Computed values

According to PET-OMat-S (machine-learned potential), ZrMoN₂ in #187 (at 7.5 GPa) has a volume of 10.7 Å³/atom.
According to PET-OMat-S (machine-learned potential), InGa2As3 in P63mc has a volume of 25.8 Å³/atom.